DFT results

the reaction Al(N(CH3)2)2(EtCp)* → Al(N(CH3)2)(EtCp)* + N(CH3)2* on Al/Co-terminated CoAl(110) was studied in r2SCAN+rVV10//rev-vdW-DF2 (remark: the same calculation in rev-vdW-DF2 missed its lab check; the slab's lower magnetic state isn't used), where its energy barrier for the surface reaction from the adsorbed initial state equals 0.97 eV and its ETS − E(gas-phase reactant) equals -2.93 eV. gaseous C3F5 (SMILES F[C]1C(F)(F)C1(F)F) was studied in ωB97M-V//ωB97X-D3(BJ) (remark: not checked against measurements), where its AEA equals 2.75 eV. Lu5Si3 [P63/mcm] (r2SCAN structure) was studied in LAK + Boltzmann transport with a constant mean free path (remark: the same calculation in r2SCAN missed its lab check), where its apparent charge-carrier density from the modulus of the mean Hall constant at 295 K equals 0.556 ×10²² cm⁻³ and its Hall-effect mobility at 295 K per nm of carrier mean free path equals 3.14 cm²/Vs. the Σ17 (410)[001] symmetric tilt grain boundary in fcc Ir was studied in PBEsol + Landauer transport (remark: the same calculation in r2SCAN missed its lab check), where its Sharvin-corrected specific resistance equals 0.611 fΩ m², its mean reflection coefficient for electrons equals 55.6 % and its ballistic Landauer conductance per unit area equals 0.9105 ×10¹⁵ S/m².